First-principles data

compound  space group  case  functional  remark  ionization potential (IP) [eV]  observed
Ni1 Rb2 Te2(010) slab  Immm  8.2 Å thick layer  PBE  -  3.49  -
Cd1 Te1(110) slab  -  6.9 Å thick layer  HSE06@PBE  -  5.66  ionisation energy = 5.78 eV ((110) face, photothreshold)
GaAlO3  -  (100) film, about 12 Å thick (on the ordered crystal's own axes)  PBE  -  6.80  -
BiSb3S3Te3  -  sheet  HSE06@PBE  doubtful  5.15  -